Simulation summary

[harmonic transition-state theory on r²SCAN+rVV10//rev-vdW-DF2] the reaction CH2C(O)CHC(CH2)O* + O* → CH2C(O)CHC(CH)O* + OH* on Ir(100) (remark: the same calculation in rev-vdW-DF2 missed its lab check on barriers): log10 of the forward rate constant in s⁻¹ (200 °C, per site at unit coverages) = 1.7, log10 of the forward rate constant in s⁻¹ (300 °C, per site at unit coverages) = 3.6, log10 of the forward rate constant in s⁻¹ (400 °C, per site at unit coverages) = 5.0, log10 of the backward rate constant in s⁻¹ (300 °C, per site at unit coverages) = 2.4
[harmonic transition-state theory on optB88-vdW//rev-vdW-DF2] reaction Al(acac)(CH3)2* → Al(CH3)2* + acac* on Al/Cu-terminated η2-CuAl(001) (axes b < c < a), acac: acetylacetonate (remark: the same calculation in rev-vdW-DF2 missed its lab check on barriers; only an estimate, as no saddle converged): log10 of the forward rate constant in s⁻¹ (200 °C) = -0.8, log10 of the forward rate constant in s⁻¹ (300 °C) = 1.9, log10 of the forward rate constant in s⁻¹ (400 °C) = 3.8, log10 of the backward rate constant in s⁻¹ (300 °C, per site at unit coverages) = 8.6, log10 of the reaction probability per collision from the gas (300 °C) = 0.0
[harmonic transition-state theory on rev-vdW-DF2] the reaction MoH2Cp2* + H* → MoHCp2* + H2* on Mo(110) (remark: this method missed its lab check on barriers; an adsorbate's ring lies on the surface, and has nearly left its metal; the barrier may be far too high, as the path may not begin at the reactant's lowest pose; probably too high; only an estimate, as no saddle converged): log10 of the forward rate constant in s⁻¹ (200 °C, per site at unit coverages) = -15.0, log10 of the forward rate constant in s⁻¹ (300 °C, per site at unit coverages) = -9.5, log10 of the forward rate constant in s⁻¹ (400 °C, per site at unit coverages) = -5.7, log10 of the backward rate constant in s⁻¹ (300 °C, per site at unit coverages) = -3.3
[harmonic transition-state theory on rev-vdW-DF2] the reaction CH4* → CH3* + H* on Co/Si-terminated CoSi(100) precovered with 6.8 CH3 per nm², 1.17 nm² cell (remark: this method missed its lab check on clean surfaces' barriers): log10 of the forward rate constant in s⁻¹ (200 °C) = 0.2, log10 of the forward rate constant in s⁻¹ (300 °C) = 1.9, log10 of the forward rate constant in s⁻¹ (400 °C) = 3.2, log10 of the reaction probability per collision from the gas (300 °C, if the layer doesn't block it) = -9.9
[harmonic transition-state theory on optB88-vdW//rev-vdW-DF2] the reaction MoI4* + SiH3* → MoI3* + SiH3I* on Si-terminated Mo5Si3(110) (remark: the same calculation in rev-vdW-DF2 missed its lab check on barriers; only an estimate, as no saddle converged): log10 of the forward rate constant in s⁻¹ (200 °C, per site at unit coverages) = 1.7, log10 of the forward rate constant in s⁻¹ (300 °C, per site at unit coverages) = 3.5, log10 of the forward rate constant in s⁻¹ (400 °C, per site at unit coverages) = 4.8, log10 of the backward rate constant in s⁻¹ (300 °C, per site at unit coverages) = -4.6
[harmonic transition-state theory on rev-vdW-DF2] the reaction ScBr* → Sc* + Br* on Sc/Si-terminated ScSi(010) (axes c < a < b) (remark: this method missed its lab check on barriers): log10 of the forward rate constant in s⁻¹ (200 °C) = 6.4, log10 of the forward rate constant in s⁻¹ (300 °C) = 7.4, log10 of the forward rate constant in s⁻¹ (400 °C) = 8.2, log10 of the backward rate constant in s⁻¹ (300 °C, per site at unit coverages) = 11.5
[harmonic transition-state theory on rev-vdW-DF2] SiH4(ads) → SiH3(ads) + H(ads) on Si-terminated CoSi2(111), iPr-dad-precovered at 0.7 nm⁻², 1.49 nm² cell, iPr-dad: 1,4-diisopropyl-1,4-diazabutadiene (remark: this method missed its lab check on clean surfaces' barriers; DFT didn't follow the whole path): log10 of the forward rate constant in s⁻¹ (200 °C) = 7.7, log10 of the forward rate constant in s⁻¹ (300 °C) = 8.4, log10 of the forward rate constant in s⁻¹ (400 °C) = 8.9, log10 of the backward rate constant in s⁻¹ (300 °C, per site at unit coverages) = 0.9, log10 of the reaction probability per collision from the gas (300 °C, if the layer doesn't block it) = -3.2
[harmonic transition-state theory on optB88-vdW//rev-vdW-DF2] H-transfer step from adsorbed CHCHCHCCHCH to the Rh(100) surface, CHCHCHCCHCH* → CHCHCCHCHC* + H* (remark: the same calculation in rev-vdW-DF2 missed its lab check on barriers): log10 of the forward rate constant in s⁻¹ (200 °C) = 7.1, log10 of the forward rate constant in s⁻¹ (300 °C) = 8.2, log10 of the forward rate constant in s⁻¹ (400 °C) = 9.0, log10 of the backward rate constant in s⁻¹ (300 °C, per site at unit coverages) = 6.3